Crystal; Space group; Case; Theory; Remark; Result
B2 TiRu; Pm-3m; W dopant on a Ti site (W_Ti), 25% W-doped; LAK; doubtful; density of states within about 0.4 eV of the Fermi level 0.725 states/eV per atom
Pb2Ge5Si5; P3m1; Sb substituting for Pb (site 2 of 2), 1 in 6; DFT-r2SCAN; -; density of states within about 0.4 eV of the Fermi level 0.141 states/eV per atom
BeGeAsP; Pm; -; DFT-PBE; -; density of states within about 0.4 eV of the Fermi level 0.063 states/eV per atom
PtPdGeSi; P21/m; Ga dopant on a Ge site (Ga_Ge), 1 out of 8; DFT-PBE; -; density of states within about 0.4 eV of the Fermi level 0.261 states/eV per atom
In3La3TlGa2; P3; Pb dopant on a Ga site (Pb_Ga) (next to 3 In and 6 La), 1 out of 6; DFT-PBE; -; density of states within about 0.4 eV of the Fermi level 0.631 states/eV per atom
Sr2CuO2I2; -; La substituting for Sr in a sheet, 25% La; DFT-r2SCAN; -; density of states within about 0.4 eV of the Fermi level 0.092 states/eV per atom
HfZrGe2S2; P4mm; Si dopant on a Ge site (Si_Ge), 25% Si-doped; WC; doubtful; density of states within about 0.4 eV of the Fermi level 0.211 states/eV per atom
WMoC2; Pmm2; B dopant on a C site (B_C) (next to 4 Mo and 2 W), 12.5% B-doped; DFT-PBEsol; -; density of states within about 0.4 eV of the Fermi level 0.268 states/eV per atom
Ti3Pb; P63/mmc; Mg dopant on a Pb site (Mg_Pb), 25% Mg doping, +1.2% biaxial strain in the (0001) plane; DFT-PBEsol; -; density of states within about 0.4 eV of the Fermi level 1.248 states/eV per atom
NaPt3B; P6/mmm; neutral Na vacancy (14-fold site), 30-atom cell; DFT-PBEsol; -; density of states within about 0.4 eV of the Fermi level 0.296 states/eV per atom
fluorite-type Al2Cu; Fm-3m; neutral Al vacancy, 24-atom cell; vdW-DF-C09; -; density of states within about 0.4 eV of the Fermi level 0.334 states/eV per atom
Zr2S3Te; P3m1; neutral Zr vacancy (V_Zr) (3-fold site), 24-atom host supercell; r2SCAN+D3(BJ)-ATM+SOC; doubtful; density of states within about 0.4 eV of the Fermi level 0.364 states/eV per atom
Hf3CN2; P-3m1; P dopant on a C site (P_C), 1 out of 4; DFT (LDA); -; density of states within about 0.4 eV of the Fermi level 0.274 states/eV per atom
W2MoSi6; C2/m; neutral Si vacancy (V_Si) (next to 5 Si and 5 W), 27-atom host supercell; r2SCAN+SOC; -; density of states within about 0.4 eV of the Fermi level 0.327 states/eV per atom
SnGe4Si; P3m1; neutral Ge antisite on the Si site (Ge_Si), 24-atom host supercell; DFT-PBE; -; density of states within about 0.4 eV of the Fermi level 0.064 states/eV per atom
CaF2-type PtAl2; -; Ge dopant on an Al site (Ge_Al), 1 out of 16; DFT-PBEsol; -; density of states within about 0.4 eV of the Fermi level 0.381 states/eV per atom
YCo4Si; P-6m2; Bi dopant on a Si site (Bi_Si), 16.7% Bi-doped; DFT-PBE; -; "density of states within about 0.4 eV of the Fermi level 1.188 states/eV per atom; spin polarisation near the Fermi level -53.72 %; net spin moment of the cell 22.98 μB; largest spin moment on one atom 1.454 μB"
pyrite-type PdSe2; -; As dopant on a Se site (As_Se), 12.5% As-doped; DFT (LDA); -; density of states within about 0.4 eV of the Fermi level 0.529 states/eV per atom
hexagonal close-packed Ag; -; -; DFT-PBEsol; doubtful; density of states within about 0.4 eV of the Fermi level 0.282 states/eV per atom
Y2Ni8GaAl; Cmmm; -; DFT-PBEsol; -; density of states within about 0.4 eV of the Fermi level 0.657 states/eV per atom
Ru; -; neutral interstitial C atom (C_i), 36-atom host supercell; DFT-PBEsol; -; density of states within about 0.4 eV of the Fermi level 0.768 states/eV per atom
TiW2CN2; P-6m2; neutral N-on-C antisite, 24-atom cell; DFT-PBEsol; -; density of states within about 0.4 eV of the Fermi level 0.204 states/eV per atom
Ge3C; P3m1; -; DFT-PBEsol; -; density of states within about 0.4 eV of the Fermi level 0.168 states/eV per atom
monoclinic BaBiO3; C2/m; -; DFT-PBE; -; density of states within about 0.4 eV of the Fermi level 0.071 states/eV per atom
Co3NiSi8; Cmmm; neutral interstitial O atom (O_i), 24-atom host supercell; AM05; -; density of states within about 0.4 eV of the Fermi level 0.230 states/eV per atom
TaRe; Cmmm; -; DFT-PBE; -; density of states within about 0.4 eV of the Fermi level 0.512 states/eV per atom
marcasite-type CuSe2; -; S dopant on a Se site (S_Se), 12.5% S-doped; DFT-PBE; -; density of states within about 0.4 eV of the Fermi level 0.490 states/eV per atom
hexagonal NiS; -; Au dopant on a Ni site (Au_Ni), 8.33% Au-doped; RPBE; -; density of states within about 0.4 eV of the Fermi level 0.813 states/eV per atom
TaMoSe3Te; P3m1; -; rev-vdW-DF2; doubtful; density of states within about 0.4 eV of the Fermi level 0.446 states/eV per atom
Nb6AlSb; Pm-3; Pb dopant on an Al site (Pb_Al), 12.5% Pb-doped; DFT-PBE; doubtful; density of states within about 0.4 eV of the Fermi level 0.981 states/eV per atom
HfMoSe3Te; P3m1; -; rev-vdW-DF2; -; density of states within about 0.4 eV of the Fermi level 0.400 states/eV per atom
VNiSi; F-43m; -; DFT-r2SCAN; doubtful; "density of states within about 0.4 eV of the Fermi level 0.840 states/eV per atom; spin polarisation near the Fermi level 88.38 %"